We ran LDA on r2SCAN+rVV10 geometries on a substrate-free ZrO2 film 6 cation layers thick, cut parallel to the (001) plane of the monoclinic P21/c crystal (2 × 1 lateral supercell, no passivation, Dy_Zr ×2 and V_O ×1 per 54 Å² cell, dopants in the outermost cation plane) (remark: the same calculation in r2SCAN+rVV10 missed its lab check; includes the doped film's leaving its phase with the dopants in the middle) and found that its Dy segregation energy from the middle of the slab, negative values favourable is -0.256 eV per Dy.